DFT results

PBEsol ΔSCF on r2SCAN+rVV10 geometries gives a surface Al atom (bonded to 3 N, and to C of the adsorbate; level with the adsorbate-free surface's top heavy atom) beside intact adsorbed AlMe2Cl on pristine AlN(10$\bar{1}$0) (adsorbate coverage of 1.08 per nm²) (remark: its lab check passed, but had no case like this; at best metastable, as a reacted form is lower) an Al 2p3/2 binding energy shift relative to the substrate peak of 0.72 eV.
DFT-PBEsol gives a single Rh adatom on a 2-ML pseudomorphic Co film on Rh(111) (remark: the same calculation in r2SCAN+rVV10 missed its lab check on metal adatoms; it's partly embedded in the top layer; the added element's arrangement is assumed) an adsorption energy relative to the free atom (negative = bound) of -5.922 eV.
RPBE//r2SCAN+rVV10 predicts that the reaction PhNMe2 → C8H10N* + H* (by C-H scission, with the H going to the surface's N; PhNMe2 = N,N-dimethylaniline) on pristine TiN(100) (lateral cell area: 1.16 nm²) (remark: not checked against measurements) has an energy change of reaction from isolated reactants to adsorbed products of 1.93 eV.
B2GP-PLYP-D3(BJ)//ωB97X-D3(BJ) gives gaseous Mo(NH2)3 (name: triamidomolybdenum) (remark: not checked against measurements) a first vertical ionization energy of 8.05 eV, an IE_ad of 6.61 eV and a vertical electron affinity of 0.08 eV.
r2SCAN+rVV10 gives the reaction Ta-O + H2O → Ta-OH + H-O of one molecule with one Ta-O bond in Ta$_{2}$O$_{5}$ (amorphous) (one site chosen for a low-lying TS, d(Ta–O) = 1.85 Å, ∠Ta–O–Ta = 134°, 5 O on the attacked Ta, 2 Ta on the leaving O) (remark: a learned potential made the glass; the attacked bond doesn't fully break; a higher saddle may lie on the way) a calculated E$_{g}$(Γ) at the transition state of 3.67 eV.
scalar-relativistic r2SCAN gives a neutral H atom interacting with a neutral Ta atom in vacuum (minimum-energy electronic state among those found) a HOMO eigenvalue at an interatomic distance of 0.7 Å of -5.00 eV, a HOMO eigenvalue at an interatomic distance of 0.8 Å of -4.87 eV, a HOMO eigenvalue at an interatomic distance of 0.9 Å of -3.72 eV, a HOMO eigenvalue at an interatomic distance of 1 Å of -3.67 eV, a HOMO eigenvalue at an interatomic distance of 1.1 Å of -3.66 eV and a HOMO eigenvalue at an interatomic distance of 1.2 Å of -3.68 eV.
B2GP-PLYP-D3(BJ)//ωB97X-D3(BJ) predicts that the gas-phase dissociative electron attachment e⁻ + MoCp(CO)3 → MoCp(CO)2⁻ + CO (remark: not checked against measurements) has a reaction threshold energy from thermochemistry at 0 K of 0.34 eV.
optB88-vdW//rev-vdW-DF2 predicts that O$_{2}$ on the Sc/Si-terminated ScSi(010) surface (c < a < b setting) (remark: the same calculation in rev-vdW-DF2 missed its lab check on binding energies; the program warned about an electronic state) has a harmonic free energy of adsorption at 10 Pa and 200 °C of -2.99 eV, a harmonic free energy of adsorption at 10 Pa and 300 °C of -2.75 eV and a harmonic free energy of adsorption at 10 Pa and 400 °C of -2.51 eV.
ωB97M-V//ωB97X-D3(BJ) predicts that gaseous AsI3 (name: arsenic triiodide) has an iodine 5p content of the orbital vacated by vertical electron removal of 71 %, an arsenic 4p content of the orbital vacated by vertical electron removal of 19 %, an arsenic 4s content of the orbital vacated by vertical electron removal of 9 % and a root-mean-square orbital radius r$_{rms}$ of the electron removed by vertical ionization of 2.5 angstrom.
harmonic transition-state theory on optB88-vdW//rev-vdW-DF2 predicts that the reaction Ru(cymene)(chd)* → Ru(cyclo[C(C(CH3)2)CHCHC(CH3)CHCH])(chd)* + H* on Ru(10-11) (chd: 1,3-cyclohexadiene, cymene: p-cymene) (remark: the same calculation in rev-vdW-DF2 missed its lab check on barriers) has a 200 °C forward rate constant, log10(k/s⁻¹) of 9.9, a 300 °C forward rate constant, log10(k/s⁻¹) of 10.5, a 400 °C forward rate constant, log10(k/s⁻¹) of 10.9, a log10 of the backward rate constant in site⁻¹ s⁻¹ at 300 °C and unit coverages of -14.8 and a common logarithm of the reaction probability per molecule striking the surface from the gas at 300 °C of 0.0.
LAK on r2SCAN geometries predicts that an O atom (bonded to 1 In and 2 Ga; 3.96 Å from the defect) at interstitial H (charge +1; as a hydroxyl; nearest metals Ga at 2.4 Å, In at 2.6 Å, Ga at 2.9 Å, In at 3.0 Å and In at 3.2 Å) in In-Ga-O in the amorphous phase (In:Ga at. ratio 1:1) (remark: such values missed their lab check; a learned potential made the glass) has a ¹⁷O quadrupole coupling constant (C_Q) of 4.59 MHz.
ωB97M-V//ωB97X-D3(BJ) gives gaseous HfMe3⁺ (cation of: trimethylhafnium) a lowest-energy spin multiplicity of 1.
ωB97M-V/SMD//B3LYP-D4 predicts that SiF$_{3}$–CH$_{3}$ + OH⁻(aq) (Si–C cleavage, low-k SiCOH cluster model) (6 additional explicit waters, etchant concentration 1 mol/L, associative mechanism, alternative to the lowest-energy path located) (remark: this method missed its lab check) has a ΔG‡ at 25 °C (maximum rise in G from the reactants or any prior minimum) of 145.0 kJ mol⁻¹.
rev-vdW-DF2 gives the reaction (CH3)2NNH2* → CH3N(CH2)NH2* + H* on Ir(111) precovered with 11.6 F per nm² (1.03 nm² cell) (remark: this method missed its lab check on clean surfaces' barriers; any barrier to entering the layer is left out) a saddle-point energy with respect to the gaseous reactant of -3.57 eV.
DFT-r2SCAN gives Mn on Ni's site in NiSi2 in Fm-3m (remark: not checked against measurements) an isotropic elastic dipole (positive for lattice expansion) of -5.1 eV.
PBEsol + Landauer transport gives the bcc Mo(110) / D513 Ni2Al3(11-20) junction (stack given from the bottom upwards, 9:2 matched surface cells, coherency strain up to 1.9%, azimuthal misorientation 12° between successive crystals' close-packed rows) (remark: the same calculation in r2SCAN missed its lab check on sharp joins of pure metals; an idealized interface) a resistance-area product of 2.05 fΩ m², a ⟨R⟩ for electrons impinging from the bottom Mo lead of 74.3 %, an averaged electron reflection probability from the overlying Ni$_{2}$Al$_{3}$ side of 49.9 % and a ballistic Landauer conductance per unit area of 0.3024 ×10¹⁵ S/m².
DFT-r2SCAN gives an O atom (neighbours Zn at 1.96 Å (which has 4 O), In at 2.08 Å (6 O), In at 2.17 Å (5 O), Zn at 2.31 Å (5 O); 2.68 Å from the defect) at an O vacancy (charge 0; the missing O was bonded to 2 In and 1 Zn; nearest metals In at 1.7 Å, Zn at 1.7 Å, In at 1.8 Å, Zn at 3.4 Å and Zn at 3.5 Å) in In-Zn-O in the amorphous phase (In:Zn at. ratio 1:1) (remark: such values missed their lab check; a learned potential made the glass; the sign means little, as η is near 1) a ¹⁷O quadrupole coupling constant (C_Q) of -2.95 MHz and an asymmetry η$_{Q}$ of the quadrupole coupling tensor of 0.90.
DFT-r2SCAN predicts that Si (Fd-3m) with Ga on 3.12% of the Si sites (1.5×10²¹ cm⁻³) (periodic array of neutral dopants, at the undoped r2SCAN lattice) has a direction-averaged linear strain of the lattice at zero stress of 0.139 % and a dopant lattice expansion coefficient β = (Δa/a)/N of 0.90 Å³.
a mean-field microkinetic model on r2SCAN+rVV10//rev-vdW-DF2 (worse than guessing on published processes) gives thermal ALD of Mo on Mo(321) from MoO2I2, then Al(CH3)3 (doses: 10 Pa for 2 s then 100 Pa for 10 s, with 5 s purges) (remark: this model missed its lab check; every site acts as a step edge in the model; saturation is unsure, as dense layers rebuild the surface; no growth of Mo, with solid C favoured; that may be false, as this functional puts deposition too far uphill; not yet steady) a net Mo growth per cycle at 200 °C of 0.024 atoms/nm².
r2SCAN-D4//PBE0-D3(BJ) gives the gas-phase reaction Nb(SiH3)Cl4 → NbCl4 + SiH3 (remark: not checked against measurements) a reaction enthalpy for bond cleavage at 298 K of 136.1 kJ mol⁻¹.
ωB97M-V//ωB97X-D3(BJ) gives gaseous GaH(OH)⁻ (anion of: hydrido(hydroxo)gallium) a lowest-energy spin multiplicity of 1.
r2SCAN+rVV10 predicts that the reaction O-H* + Ru(dmbd)(CO)3 → O-Ru(CO)3(dmbd·H)* (Ru(dmbd)(CO)3 = tricarbonyl(2,3-dimethylbutadiene)ruthenium) at a full inhibitor layer of (dimethylamino)trimethylsilane (bound by SiMe3(NMe2) + H* → SiC3H9* + C2H7N; 2.8 per nm²) on amorphous SiO$_{2}$ surface with an OH density of 4.1 nm⁻² (lateral cell area: 1.45 nm²) (remark: not checked against measurements; a higher saddle may lie on the way; one patch of a glass that a learned potential made; the slab has a lower form) has an apparent barrier (transition state vs. separated reactants) of 3.03 eV and a reaction barrier from the adsorbed state of 3.59 eV.
ωB97M-V//PBE0-D3(BJ) gives the gas-phase reaction Rh(allyl)(C2H4)2 + H2 → RhH(C2H4)2 + propene (remark: not checked against measurements) an enthalpy of reaction at 298 K of 66.0 kJ mol⁻¹, a reaction Gibbs energy, Δ$_{r}$G, at T = 298 K and p = 1 bar of 44 kJ mol⁻¹, a reaction Gibbs energy, Δ$_{r}$G, at T = 500 K and p = 1 bar of 30 kJ mol⁻¹ and a reaction Gibbs energy, Δ$_{r}$G, at T = 700 K and p = 1 bar of 18 kJ mol⁻¹.
PBEsol (partly with r2SCAN force constants) + T-matrix and Boltzmann transport predicts that Sb$_{\mathrm{Al}}$ in zinc-blende AlP in F$\bar{4}$3m, No. 216 (N$_{defect}$ = 1e20 cm^-3, charge state +2, free-carrier scattering omitted) (remark: the same calculation in r2SCAN missed its lab check on dopants that give free carriers; the defect's scattering is probably a little low) has a lattice thermal conductivity κ$_{L}$ at room temperature for a boundary mean free path of 20 nm of 8.92 W m-1 K-1, a lattice thermal conductivity κ$_{L}$ at room temperature for a boundary mean free path of 100 nm of 16.3 W m-1 K-1 and a lattice thermal conductivity κ$_{L}$ at room temperature for a boundary mean free path of 1000 nm of 24.8 W m-1 K-1.
r2SCAN-D4//ωB97X-D3(BJ) predicts that the SiH$_{2}$N(CH$_{3}$)$_{2}$ + H$_{2}$O abstraction channel of the gas-phase SiH$_{3}$N(CH$_{3}$)$_{2}$ + OH reaction has a ΔH$_{rxn}$ at 298 K of -125.7 kJ mol⁻¹.
RPBE on rescaled r2SCAN geometries gives a suspended 0.45 nm diameter [100]-oriented nanowire of Al in Fm$\bar{3}$m, No. 225 (periodic cell of 4 atoms, current parallel to the wire, at 300 K) (remark: not checked against measurements; run without spin, though it may be magnetic) a ballistic conductance of 3.99 G₀, a G$_{ballistic}$/A of 1.87 ×10¹⁵ S/m², a ballistic conductance per area normalized to the bulk value of 1.23 and a (σ/τ)/(σ/τ)_bulk at equal constant τ of 0.853.
DFT-r2SCAN predicts that an O atom (bonded to 3 In and 1 Ga; to 2 In and 1 Ga without the defect; 3.18 Å from the defect) at an O vacancy holding one H (charge +1; as H on metal; the missing O was bonded to 3 In; nearest metals In at 2.1 Å, In at 2.3 Å, In at 2.4 Å, In at 2.9 Å and Zn at 3.2 Å) in amorphous phase of In-Ga-Zn-O with 10:1:1 cation stoichiometry (remark: such values missed their lab check; a learned potential made the glass; the sign means little, as η is near 1) has a ¹⁷O quadrupole coupling constant (C_Q) of -4.31 MHz and an asymmetry η$_{Q}$ of the quadrupole coupling tensor of 0.98.
DFT-r2SCAN predicts that Al on Ge's site next to a vacancy of Ge in diamond-cubic Ge in Fd-3m (at the measured lattice, charge -3) (remark: such values missed their lab check; one k-point can split like atoms by about 0.3 eV) has a Ge 2p ΔBE (initial state, defective minus perfect crystal, 6-atom average at 2.7 Å from the defect center) of -0.88 eV, a Ge 2p ΔBE (initial state, defective minus perfect crystal, 5-atom average at 4.2 Å from the defect center) of -0.74 eV and a Ge 2p ΔBE (initial state, defective minus perfect crystal, 6-atom average at 4.8 Å from the defect center) of -0.41 eV.
ωB97M-V//ωB97X-D3(BJ) gives the product complex of the gas-phase silylation Al(N(CH3)2)3 + SiH4 → Al(N(CH3)2)2(SiH3) + HN(CH3)2 (singlet) (remark: not checked against measurements) an enthalpy relative to the separated reactants at 298 K of -26.7 kJ mol⁻¹.
rev-vdW-DF2 predicts that 1L-AlTe (GaSe type) on polar 1L α-In$_{2}$Se$_{3}$ (1×1 on 1×1 cells, the polar layer strained to fit, the polar layer's dipole towards GaSe-type AlTe, which lies on its fourfold side) (remark: not checked against measurements) has a valence band edge referenced to the upper vacuum level of -5.211 eV and an E$_{CBM}$ − E$_{vac}$ (top side) of -4.296 eV.
r2SCAN+rVV10 with HSE06 band edges gives Ir on Ge's site in α-GeTe in R3m (remark: this method missed its lab check on levels) a no-phonon line energy for electron trapping by the defect in charge state -2 of 0.49 eV and a d$_{FC}$ (electron capture, initial charge state -2) of 0.29 eV.
rev-vdW-DF2 predicts that Pt$_{2}$B in P6$_{3}$/mmc, No. 194 (remark: not checked against measurements) has an E$_{form}$ of -0.17 eV per atom.